Compound, Symmetry, Case, Method, Remark, Result
gaseous Ge(OH)(OiPr), -, name: hydroxo(isopropoxo)germanium, binary-encounter-Bethe (BEB) theory on G0W0 levels//ωB97X-D3(BJ), this method missed its lab check, maximum of the total ionization cross section σ_ion(E) for electron collisions 15.7 Å²
InGaZnO4 (R3m) with Ge on 4% of the In sites (4.9×10²⁰ cm⁻³), -, "crystal with Ga and Zn in separate layers, periodic array of neutral dopants, at the undoped r2SCAN lattice, no spin-orbit coupling", LAK on r2SCAN geometries, not checked against measurements, number of free electrons per dopant atom 1
bare wurtzite ZnO(10-10), -, "etch step (*F)(*O)3ZnF → the surface without it + ZnF2(g) (ZnF2 leaving; once the site has reacted with 2 HF), 1.34 nm² cell", HSE06-D3(BJ)//r2SCAN+rVV10, not checked against measurements; it's only for a move to another site, ΔE_rxn to the adsorbed (pre-desorption) products 1.84 eV
H-terminated 4H-SiC(0001) (one H per surface Si atom), -, "etch step (*C)3Si(OH) + H2O(g) → (*C)2Si(OH)2 + *CH (H2O breaking the Si-C back bond), 0.98 nm² surface cell", r2SCAN+rVV10, on the hexagonally stacked one of this polytype's two terraces, zero-point contribution to the activation barrier measured from the adsorbed reactant -0.07 eV; ZPE(TS) − ZPE(separated reactants) 0.00 eV; vibrational zero-point correction to ΔE_ads of the unreacted molecule 0.06 eV; change in zero-point energy from the separated reactants to the product 0.13 eV
non-crystalline In-Zn oxide of metal composition In:Zn = 1:3, -, hydroxyl's O at an O vacancy holding two H (charge +2), HSE06 on r2SCAN geometries, such values missed their lab check; a learned potential made the glass, "¹⁷O C_Q magnitude (mean of 7 sites) 5.45 MHz; ¹⁷O C_Q magnitude (min of 7 sites) 4.11 MHz; ¹⁷O NMR quadrupolar coupling magnitude abs(C_Q), highest of 7 sites 6.41 MHz; standard deviation (1σ) of the magnitude of the ¹⁷O quadrupolar coupling constant C_Q over 7 sites 0.85 MHz"
amorphous In-Ga-Zn oxide (In:Ga:Zn = 1:1:4), -, "O atom (bonded to 4 Zn; 3.40 Å from the defect) at interstitial H (charge -1; as a hydroxyl; nearest metals Zn at 2.3 Å, Zn at 2.7 Å, Zn at 2.7 Å, Ga at 2.8 Å and In at 2.8 Å)", HSE06 on r2SCAN geometries, "such values missed their lab check; a learned potential made the glass; metals trap two of the electrons, and in HSE06 such forms are almost never as stable as charge +1; includes a lasting rearrangement of the glass", ¹⁷O quadrupole coupling constant (C_Q) 2.05 MHz
cubic indium monophosphide, F-43m, "Hg_In center, charge-state-specific ground-state geometry", DD-r2SCAN, -, "one third of the trace of the isotropic elastic dipole tensor, Tr(P)/3, in the -1 charge state with the Fermi energy at the valence-band edge (positive if the defect expands the lattice) -0.4 eV"
amorphous Ga2O3, -, "O atom (bonded to 3 Ga; to 4 Ga without the defect; 2.51 Å from the defect) at interstitial H (charge -1; as a hydroxyl; nearest metals Ga at 2.4 Å, Ga at 2.5 Å, Ga at 2.7 Å, Ga at 2.9 Å and Ga at 3.2 Å)", HSE06 on r2SCAN geometries, such values missed their lab check; a learned potential made the glass; metals trap two of the electrons; includes a lasting rearrangement of the glass, ¹⁷O quadrupole coupling constant (C_Q) 5.78 MHz
"fluorinated α-Al2O3(1-102), with 8.2 terminal F and 8.2 bridging F per nm²", -, "band of the skeletal bend at Al bonded to three F and three O (mixed with the motion of the slab's own bonds; Al-F stretch of F bonded to three Al; 2 modes per cell), cell area 1.2 nm²", rev-vdW-DF2, "such values missed their lab check in r2SCAN+rVV10; less sure, as it couples to atoms that were held", harmonic freq. (intensity-weighted avg.) 567 cm^-1
bare Ta(110), -, "ordered monolayer of the carboxylic acid C13H23F3O2 (R-COOH → RCOO* + ½ H2, R = 12,12,12-trifluorododecyl), 3.26 molecules per nm², 1 per cell", rev-vdW-DF2, not checked against measurements, φ (uncoated substrate) 5.00 eV
reactant complex of the gas-phase oxidative addition CuCp + CH3CH2I → Cu(C2H5)CpI, -, S = 0, ωB97X-D3(BJ), -, scissile C–I bond distance 2.14 Å; Mayer bond order of the C–I bond broken in the reaction 1.00; r(Cu–C) for the bond made in the reaction 3.45 Å; Cu–C Mayer BO (bond made in the reaction) 0.00; r(Cu–I) for the bond made in the reaction 2.44 Å; Cu–I Mayer BO (bond made in the reaction) 0.63
c-elemental silicon, -, "Sb_Si–Au_Si pair, charge 0, spin 1, about C3v symmetry, nucleus: Si with 3 Si at 2.33 to 2.35 Å and 1 Sb at 2.53 Å, 4.17 Å from the atom with the most spin, mean of 3 alike", r2SCAN on HSE06 geometries, the ground state is unsure; the isotropic part lacks core polarization, isotropic HFCC of ²⁹Si -3.39 MHz; b(²⁹Si) (A∥ = a + 2b) -1.26 MHz
amorphous Al2O3 sandwiched between TiN(001) electrodes, -, Al atom (bonded to 1 N at 1.81 Å and 3 O at 1.81 to 1.84 Å; bonded to the added N; 3.6 Å into the amorphous Al2O3 from the electrode's outer plane) at N on O's site (2.1 Å into the amorphous Al2O3 from the electrode's outer plane) in a stack, r2SCAN ΔSCF, "atoms' shifts narrowly missed their lab check; one small model of the interface; the stack has a lower, rebuilt form; the frozen core made Al's shifts 12% off in test molecules", Al 2p CLS vs. the same atom with the defect absent -1.05 eV
wet-etch step in which H3PO4 in water breaks the Ge-O bond of the GeO2 cluster model Ge(OH)3-OGe(OH)3, -, "4 extra explicit H2O, [etchant] = 1 M, associative pathway", ωB97M-V/C-PCM//B3LYP-D4, this method missed its lab check, "complexation free energy at 25 °C (reactant complex minus separated reactants) 15.8 kJ/mol; Gibbs free energy change at 25 °C from the separated reactants to transition state 1 (Ge-O bond-forming step) 42.0 kJ/mol; Gibbs free energy of the first intermediate (adduct) relative to the separated reactants at 25 °C 7.7 kJ/mol; Gibbs free energy change from the isolated reactants to the second transition state (hydrogen transfer) at 25 °C 25.9 kJ/mol; ΔG(IM2) relative to isolated reactants (adduct, T = 25 °C) 17.4 kJ/mol; Gibbs free energy of TS3 (Ge-O bond cleavage) relative to the separated reactants at 25 °C 19.9 kJ/mol"
zinc-blende CdS, F-43m, interstitial Ni, G0W0 from r2SCAN + r2SCAN relaxation energies, a lower state may be missing; less sure for a partly filled d or f shell; not converged with the cell's size; not checked against measurements, (+1/0) CTL above the VBM 2.40 eV
the reaction cyclo[C(CHCH3)CHCHCHCH]* → cyclo[C(CHCH2)CHCHCHCH]* + H* on Rh(100), -, -, r2SCAN+rVV10//rev-vdW-DF2, the same calculation in rev-vdW-DF2 missed its lab check, energy barrier for the surface reaction from the adsorbed initial state 0.36 eV; transition-state energy referenced to the vapor-phase reactant -4.21 eV
monoclinic zirconium(IV) oxide, -, "N_O–Al_Zr pair, charge +1, spin 1/2, on the O site with 3 Zr at a mean 2.09 Å, about C1 symmetry, nucleus: Zr with 6 O at 2.03 to 2.30 Å and 1 N at 2.24 Å, 2.24 Å from the atom with the most spin", r2SCAN on HSE06 geometries, this charge is never the stable one, C_Q(⁹¹Zr) -49.4 MHz; Voronoi spin population of the atom -0.013 electrons
Mo(110) (clean), -, "band of the bend of CH bonded to two C and Mo (the lower in wavenumber of 2 such; one mode per cell) at the reacting site before the step C5H5* + H* → CpH (earlier: CpH dissociates at a bond to H), cell area 1.1 nm²", r2SCAN+rVV10, not checked against measurements, IR band intensity per simulation cell (electric field along the surface normal) 6.6 km/mol
gas-phase reaction Ru(dmbd)(CO)2 + C6H5OH → RuH(OC6H5)(dmbd)(CO)2, -, "second reactant: a molecular model of a phenolic hydroxyl; surface modeled: an oxidised carbon mask, or a resist; dmbd: 2,3-dimethylbutadiene", ωB97M-V//ωB97X-D3(BJ), not checked against measurements, "heat of reaction ΔH at 298 K -35.5 kJ/mol; reaction Gibbs free energy (T = 100 °C, p = 1 bar) 37.7 kJ/mol; reaction Gibbs free energy (T = 200 °C, p = 1 bar) 57.7 kJ/mol; reaction Gibbs free energy (T = 300 °C, p = 1 bar) 77.6 kJ/mol; reaction Gibbs free energy (T = 400 °C, p = 1 bar) 97.3 kJ/mol"
CH3CH(CH2)CH3 overlayer on RuAl(110) with both Al and Ru exposed, -, surface cell area 1.01 nm², rev-vdW-DF2, "a forced packing, past saturation", work function at a coverage of 5.9 per nm² 3.89 eV; layer-averaged Bader charge of the adsorbates at a surface density of 5.9 nm⁻² -0.34 e; work function at a coverage of 6.9 per nm² 3.83 eV; layer-averaged Bader charge of the adsorbates at a surface density of 6.9 nm⁻² -0.34 e; work function at a coverage of 7.9 per nm² 3.53 eV; layer-averaged Bader charge of the adsorbates at a surface density of 7.9 nm⁻² -0.29 e
TiSi2 (titanium disilicide), Cmcm, "Be diffusing by the vacancy mechanism, on the Si site, paired with a V_Si, axes a < c < b", PBEsol on r2SCAN geometries, the same calculation in r2SCAN missed its lab check, activation energy of diffusion at a fixed vacancy concentration 1.17 eV
the reaction Si3H8* → SiH3SiH2SiH2* + H* on Ni-terminated δ-Ni2Si(100) (axes b < a < c) precovered with 2.9 PF3 per nm², -, 1.05 nm² cell, harmonic transition-state theory on optB88-vdW//rev-vdW-DF2, "the same calculation in rev-vdW-DF2 missed its lab check on clean surfaces' barriers; the layer rearranges into a higher form than its reference, and a lower one may exist; an adsorbate has partly split", "log₁₀(k_−1/s⁻¹), reverse step, per site with θ = 1 for each reacting adsorbate, T = 300 °C 11.8"
polar orthorhombic (Pca21) Hf0.75Zr0.25O2 with La on 6.25% of the cation sites and compensating vacancies on 1.56% of the O sites, -, "stress-free, one quasi-random Hf23Zr7La2O63 cell, uniform polarization reversal with the polar and spacer layers swapping roles", r2SCAN+rVV10, -, mean displacement of the anion sublattice relative to the cation sublattice 0.515 Å; effective charge of an anion over its travel -1.94 e
phosphosilicate glass with one P to eight Si (modelled as Si32P4O74), -, "reaction P=O + H2 → P(H)-OH of one molecule with one P=O bond, at one 1.45 Å bond picked as typical, with the attacked P bonded to O at 1.45, O at 1.57, O at 1.57 and O at 1.58 Å, and the double bond's O to 1 P", r2SCAN on r2SCAN+rVV10 geometries, "barely checked against measurements; the glass is a bond-switching model; probably about 0.2 eV too low, to judge by coupled cluster on molecules", transition-state energy relative to the gas-phase molecule and pristine glass 2.32 eV; activation energy relative to the molecule's lowest-energy state next to the bond 2.36 eV
wurtzite GaN, P63mc, "interstitial W, charge +2, spin 1, about Cs symmetry", DD-PBE0 on HSE06 geometries, -, integrated spin density summed over all Ga sites 0.15 electrons; integrated spin density summed over all N sites 0.41 electrons; integrated spin density summed over all W sites 1.45 electrons
formation of CoH2(NH2)(PF3)3 from CoH(PF3)3 and NH3 by gas-phase oxidative addition, -, -, r2SCAN-D4//ωB97X-D3(BJ), the same calculation in ωB97M-V missed its lab check on activation energies; a lower saddle may exist, "activation enthalpy at 298 K (from separated reactants, quintet path) 345.6 kJ/mol"
splitting of SiH3N(CH3)2* into N(CH3)2* and SiH3* on the silicon-terminated (10-12) face of NbSi2 already carrying 16.3 adsorbed fluorine atoms per square nanometer, -, surface cell area 1.53 nm², harmonic transition-state theory on rev-vdW-DF2, "this method missed its lab check on clean surfaces' barriers; the layer has a lower arrangement that the search missed; a structure isn't fully relaxed; the surface itself rearranges; the layer rearranges into a higher form than its reference, and a lower one may exist; may include a further rebuilding of the surface; the barrier may be too low, as DFT didn't follow the whole path; may be too fast, as any rise to the separated fragments isn't counted", "log10 of the reactive sticking coefficient at 300 °C, neglecting site blocking by the layer -20.0"
o-hafnium(IV) oxide, Pca21, "C_O center, 4-fold Hf-coordinated O site, mean distance 2.18 Å, total magnetic moment 0 μB for q = +2 and 1 μB for q = +1, metastable configuration for q = +2", hybrid DFT (HSE06), "such barriers missed their lab check, and real ones can be far lower", "ΔE_b for electron capture, q = +2 (classical, from potential energy curves along the configuration coordinate) 0.81 eV; Marcus barrier for conduction-band electron capture by the +2 charge state 0.73 eV; classical h⁺ capture barrier (CCD curve crossing, q_initial = +1) 0.39 eV; E_b (Marcus), hole capture, q = +1 0.28 eV"
the gas-phase protolysis MoCp2Cl2 + CH3OH → Mo(CH3O)Cp2Cl + HCl, -, -, ωB97M-V//ωB97X-D3(BJ), this method missed its lab check on transition metals' reaction enthalpies, "heat of reaction ΔH at 298 K 67.4 kJ/mol; reaction Gibbs free energy (T = 100 °C, p = 1 bar) 80.6 kJ/mol; reaction Gibbs free energy (T = 200 °C, p = 1 bar) 83.9 kJ/mol; reaction Gibbs free energy (T = 300 °C, p = 1 bar) 87.0 kJ/mol; reaction Gibbs free energy (T = 400 °C, p = 1 bar) 89.9 kJ/mol"
gas-phase silylation Pt(acac)2 + SiH2Cl2 → Pt(SiHCl2)(acac) + Hacac, -, "Hacac: acetylacetone (enol), acac: acetylacetonate", ωB97X-D3(BJ), an atom bridges the metal and another atom in the product, "Pt-Si distance (new bond, first product) 2.19 Å; Mayer bond index for the Pt-Si bond formed in the first product 1.23; Hirshfeld partial charge on the Pt atom of the first product 0.20 e"
H-decorated O vacancy near the interface of amorphous ZrO2 on amorphous Al2O3, -, 0.6 Å into the a-ZrO2 from interface 1, hybrid DFT (HSE06), one site in one model; the glass itself may hold the carrier; this method missed its lab check, "E(0/-1) − E_V, with E_V of amorphous ZrO2 4.73 eV"
vapor-phase ligand metathesis of IrCl3 with Al(C2H5)3 giving Ir(C2H5)Cl2 and Al(C2H5)2Cl, -, -, PBE0-D3(BJ)//ωB97X-D3(BJ), "not checked against measurements; a species has a lower, rearranged form; strong spin-orbit coupling is left out", heat of reaction ΔH at 298 K -187.0 kJ/mol